r2SCAN + T-matrix and Boltzmann transport gives an interstitial W atom (W<sub>i</sub>) in aluminum nitride (AlN) (neutral charge state, defect density 1×10²⁰ cm⁻³) (remark: this method missed its lab check) an in-plane (⊥ c) lattice thermal conductivity at 300 K of 78.7 W/(m·K) and a lattice contribution to the thermal conductivity in the c direction at 300 K of 85.3 W/(m·K).
r2SCAN + T-matrix and Boltzmann transport predicts that Ti replacing Si (Ti<sub>Si</sub>) in 4H-SiC in No. 186 (1×10²⁰ cm⁻³ neutral defects on silicon k sites in 4H, averaged over crystal directions) (remark: this method missed its lab check) has a LTC at 300 K with a 20 nm boundary MFP of 26.3 W/(m·K), a LTC at 300 K with a 100 nm boundary MFP of 58.7 W/(m·K) and a LTC at 300 K with a 1000 nm boundary MFP of 115 W/(m·K).
PBEsol (partly with r2SCAN force constants) + T-matrix and Boltzmann transport gives Co on C's site in C in Fd-3m (charge +1, no free-carrier scattering) (remark: the same calculation in r2SCAN missed its lab check on dopants that give free carriers; rough, as it's largely extrapolated to long waves; from a small supercell, whose images affect the defect strongly) a phonon heat conductivity for 1 × 10²¹ defects per cubic centimeter at 300 K of 187 W/(m·K).
HSE06 (partly with r2SCAN force constants) + T-matrix and Boltzmann transport predicts that Nb replacing Al (Nb<sub>Al</sub>) in corundum (Al<sub>2</sub>O<sub>3</sub>) (defect charge +2, concentration 1e20 cm⁻³, carrier-phonon scattering not included) (remark: the same calculation in r2SCAN missed its lab check on dopants that give free carriers; the defect's scattering is probably a little low; may not be converged in the phonon mesh) has an in-plane (⊥ c) lattice thermal conductivity at 300 K of 26.8 W/(m·K) and a lattice contribution to the thermal conductivity in the c direction at 300 K of 27.5 W/(m·K).
r2SCAN + T-matrix and Boltzmann transport predicts that Be replacing Ga (Be<sub>Ga</sub>) in zinc indium gallium oxide (ZnInGaO<sub>4</sub>) in No. 160 (ordered cell, q = -1, no phonon-electron scattering, isotropic average) (remark: this method missed its lab check on dopants that give free carriers; the defect's scattering is probably a little low; the real, disordered material conducts heat much less well) has a κ<sub>lat</sub>(300 K) at a defect concentration of 1×10¹⁷ cm⁻³ of 24.8 W/(m·K), a κ<sub>ph</sub> (T = 300 K, n<sub>def</sub> = 1 × 10¹⁸ cm⁻³) of 24.7 W/(m·K), a lattice thermal conductivity (LTC) with 1 × 10^19 defects/cm^3 at T = 300 K of 24.2 W/(m·K), a k<sub>ph</sub> (300 K, defect conc. 1e20 cm⁻³) of 21.1 W/(m·K) and a phonon heat conductivity for 1 × 10²¹ defects per cubic centimeter at 300 K of 12.8 W/(m·K).
r2SCAN + T-matrix and Boltzmann transport predicts that a vacancy on O's site in β-Ga2O3 in C2/m (fourfold O site, charge +2, no free-carrier scattering, averaged over directions) (remark: this method missed its lab check on dopants that give free carriers; the defect's scattering is probably a little low; a lower structure may have been missed; this charge state may not be the stable one) has a κ<sub>lat</sub>(300 K) at a defect concentration of 1×10¹⁷ cm⁻³ of 18.7 W/(m·K), a κ<sub>ph</sub> (T = 300 K, n<sub>def</sub> = 1 × 10¹⁸ cm⁻³) of 18.7 W/(m·K), a lattice thermal conductivity (LTC) with 1 × 10^19 defects/cm^3 at T = 300 K of 18.2 W/(m·K), a k<sub>ph</sub> (300 K, defect conc. 1e20 cm⁻³) of 15.2 W/(m·K) and a phonon heat conductivity for 1 × 10²¹ defects per cubic centimeter at 300 K of 8.30 W/(m·K).